Simulation summary

- CaMoN$_{3}$ [#12], at 300 K: DFT (r2SCAN) frequency ω at which the normalized cumulative κ$_{L}$ reaches 50% 80 cm^-1, frequency ω at which the normalized cumulative κ$_{L}$ reaches 90% 212 cm^-1
- CuLa$_{2}$OP$_{2}$ [#12], at 300 K: DFT (r2SCAN) frequency ω at which the normalized cumulative κ$_{L}$ reaches 50% 53 cm^-1, frequency ω at which the normalized cumulative κ$_{L}$ reaches 90% 133 cm^-1
- LaSbO4 [P21/c], at 300 K: DFT (r2SCAN) frequency ω at which the normalized cumulative κ$_{L}$ reaches 50% 50 cm^-1, frequency ω at which the normalized cumulative κ$_{L}$ reaches 90% 221 cm^-1
- AgBa$_{2}$NaO$_{4}$ [#123], at 300 K: DFT (r2SCAN) frequency ω at which the normalized cumulative κ$_{L}$ reaches 50% 67 cm^-1, frequency ω at which the normalized cumulative κ$_{L}$ reaches 90% 235 cm^-1
- Be$_{2}$K$_{2}$Na$_{4}$O$_{5}$ [#136], at 600 K: DFT (r2SCAN) frequency ω at which the normalized cumulative κ$_{L}$ reaches 50% 54 cm^-1, frequency ω at which the normalized cumulative κ$_{L}$ reaches 90% 192 cm^-1
- BaMg3Sn2 [C2/m], at 300 K: DFT (r2SCAN) frequency ω at which the normalized cumulative κ$_{L}$ reaches 50% 39 cm^-1, frequency ω at which the normalized cumulative κ$_{L}$ reaches 90% 79 cm^-1
- MnCrO$_{4}$ (manganese(II) chromate) [#63], at 600 K: r2SCAN+U frequency ω at which the normalized cumulative κ$_{L}$ reaches 50% 76 cm^-1, frequency ω at which the normalized cumulative κ$_{L}$ reaches 90% 183 cm^-1
- half-Heusler ScNiBi [F-43m], at 300 K: DFT (r2SCAN) frequency ω at which the normalized cumulative κ$_{L}$ reaches 50% 61 cm^-1, frequency ω at which the normalized cumulative κ$_{L}$ reaches 90% 98 cm^-1
- AlInO$_{3}$ [#148], at 600 K: DFT (r2SCAN) frequency ω at which the normalized cumulative κ$_{L}$ reaches 50% 77 cm^-1, frequency ω at which the normalized cumulative κ$_{L}$ reaches 90% 291 cm^-1
- ZnMnSn2O6 [R3], at 600 K: r2SCAN+U frequency ω at which the normalized cumulative κ$_{L}$ reaches 50% 60 cm^-1, frequency ω at which the normalized cumulative κ$_{L}$ reaches 90% 182 cm^-1
- Ga$_{2}$S$_{3}$ (gallium sesquisulfide) [#109], at 600 K: r2SCAN+rVV10 frequency ω at which the normalized cumulative κ$_{L}$ reaches 50% 35 cm^-1, frequency ω at which the normalized cumulative κ$_{L}$ reaches 90% 140 cm^-1
- CeLa$_{3}$Na$_{4}$S$_{8}$ [#166], at 600 K: r2SCAN+rVV10 frequency ω at which the normalized cumulative κ$_{L}$ reaches 50% 57 cm^-1, frequency ω at which the normalized cumulative κ$_{L}$ reaches 90% 106 cm^-1
- Ga$_{2}$S$_{5}$Sr$_{2}$ [#61], at 300 K: DFT (r2SCAN) frequency ω at which the normalized cumulative κ$_{L}$ reaches 50% 34 cm^-1, frequency ω at which the normalized cumulative κ$_{L}$ reaches 90% 70 cm^-1
- Co2O(PO4) [C2/c], at 600 K: r2SCAN+U frequency ω at which the normalized cumulative κ$_{L}$ reaches 50% 85 cm^-1, frequency ω at which the normalized cumulative κ$_{L}$ reaches 90% 280 cm^-1
- EuO$_{6}$RuSr$_{2}$ [#14], at 300 K: DFT (r2SCAN) frequency ω at which the normalized cumulative κ$_{L}$ reaches 50% 56 cm^-1, frequency ω at which the normalized cumulative κ$_{L}$ reaches 90% 153 cm^-1
- TmCrO$_{3}$ (thulium chromite) [#62], at 600 K: r2SCAN+U frequency ω at which the normalized cumulative κ$_{L}$ reaches 50% 64 cm^-1, frequency ω at which the normalized cumulative κ$_{L}$ reaches 90% 282 cm^-1
- MnSSe [#160], at 300 K: r2SCAN+rVV10 frequency ω at which the normalized cumulative κ$_{L}$ reaches 50% 72 cm^-1, frequency ω at which the normalized cumulative κ$_{L}$ reaches 90% 124 cm^-1
- Ba$_{2}$F$_{18}$Zn$_{7}$ [#2], at 300 K: DFT (r2SCAN) frequency ω at which the normalized cumulative κ$_{L}$ reaches 50% 42 cm^-1, frequency ω at which the normalized cumulative κ$_{L}$ reaches 90% 141 cm^-1
- Ca$_{2}$CuO$_{3}$ (dicalcium cuprate) [#71], at 300 K: DFT (r2SCAN) frequency ω at which the normalized cumulative κ$_{L}$ reaches 50% 111 cm^-1, frequency ω at which the normalized cumulative κ$_{L}$ reaches 90% 272 cm^-1
- F$_{7}$K$_{3}$Zn$_{2}$ [#139], at 300 K: DFT (r2SCAN) frequency ω at which the normalized cumulative κ$_{L}$ reaches 50% 67 cm^-1, frequency ω at which the normalized cumulative κ$_{L}$ reaches 90% 243 cm^-1
- STe$_{2}$Y$_{2}$ [#72], at 300 K: r2SCAN+rVV10 frequency ω at which the normalized cumulative κ$_{L}$ reaches 50% 56 cm^-1, frequency ω at which the normalized cumulative κ$_{L}$ reaches 90% 194 cm^-1
- GdOBr (gadolinium oxide bromide) [#129], at 600 K: r2SCAN+rVV10 frequency ω at which the normalized cumulative κ$_{L}$ reaches 50% 68 cm^-1, frequency ω at which the normalized cumulative κ$_{L}$ reaches 90% 417 cm^-1
- AsP [#166], at 600 K: r2SCAN+rVV10 frequency ω at which the normalized cumulative κ$_{L}$ reaches 50% 88 cm^-1, frequency ω at which the normalized cumulative κ$_{L}$ reaches 90% 140 cm^-1
- BeHg$_{3}$Te$_{4}$ [#215], at 300 K: r2SCAN+rVV10 frequency ω at which the normalized cumulative κ$_{L}$ reaches 50% 21 cm^-1, frequency ω at which the normalized cumulative κ$_{L}$ reaches 90% 59 cm^-1
- MoSe$_{4}$W [#187], at 600 K: r2SCAN+rVV10 frequency ω at which the normalized cumulative κ$_{L}$ reaches 50% 68 cm^-1, frequency ω at which the normalized cumulative κ$_{L}$ reaches 90% 118 cm^-1
- Ba$_{4}$Mn$_{3}$O$_{10}$ [#64], at 600 K: r2SCAN+U frequency ω at which the normalized cumulative κ$_{L}$ reaches 50% 55 cm^-1, frequency ω at which the normalized cumulative κ$_{L}$ reaches 90% 332 cm^-1
- AuRbTe [#51], at 300 K: r2SCAN+rVV10 frequency ω at which the normalized cumulative κ$_{L}$ reaches 50% 26 cm^-1, frequency ω at which the normalized cumulative κ$_{L}$ reaches 90% 141 cm^-1
- Ba$_{4}$S$_{3}$Te [#65], at 300 K: r2SCAN+rVV10 frequency ω at which the normalized cumulative κ$_{L}$ reaches 50% 33 cm^-1, frequency ω at which the normalized cumulative κ$_{L}$ reaches 90% 84 cm^-1
- bulk Janus 3R-molybdenum sulfoselenide, at 300 K: r2SCAN+rVV10 frequency ω at which the normalized cumulative κ$_{L}$ reaches 50% 81 cm^-1, frequency ω at which the normalized cumulative κ$_{L}$ reaches 90% 141 cm^-1
- Al$_{2}$CNb$_{3}$ [#213], at 600 K: DFT (r2SCAN) frequency ω at which the normalized cumulative κ$_{L}$ reaches 50% 91 cm^-1, frequency ω at which the normalized cumulative κ$_{L}$ reaches 90% 170 cm^-1
- Sr2SiO4 [Fddd], at 300 K: DFT (r2SCAN) frequency ω at which the normalized cumulative κ$_{L}$ reaches 50% 61 cm^-1, frequency ω at which the normalized cumulative κ$_{L}$ reaches 90% 149 cm^-1
- F$_{6}$SiSn [#15], at 300 K: DFT (r2SCAN) frequency ω at which the normalized cumulative κ$_{L}$ reaches 50% 48 cm^-1, frequency ω at which the normalized cumulative κ$_{L}$ reaches 90% 488 cm^-1